PtSi [Pnma, #62], substrate-free layer, 1.45 nm thick, parallel to the (010) plane, 8-monolayer film, J ∥ [001], 300 K; PBEsol on rescaled r²SCAN geometries (remark: not checked against measurements); ballistic conductance per width (Fermi level shifted by -0.2 eV) 5.43 G₀/nm; ballistic conductance per width (Fermi level shifted by -0.1 eV) 5.80 G₀/nm; ballistic conductance per width (Fermi level shifted by +0.1 eV) 6.07 G₀/nm; ballistic conductance per width (Fermi level shifted by +0.2 eV) 5.85 G₀/nm
NbP [I41md, #109], substrate-free layer, 0.66 nm thick, parallel to the (112) plane, asymmetric slab of 6 atomic layers, ordered F adlayer of 3.4 atoms/nm² on the Nb-terminated top surface, T = 300 K, transport along [1-10]; PBEsol on rescaled r²SCAN geometries (remark: not checked against measurements; functionals differ widely on its moments); ballistic conductance per width 2.89 G₀/nm; ballistic conductance per cross-sectional area 0.344 ×10¹⁵ S/m²; ratio to the bulk's ballistic conductance per area 4.78; ratio to the bulk's conductivity (at the same constant relaxation time) 1.79; ratio to the clean film's ballistic conductance (along the same crystal direction) 0.621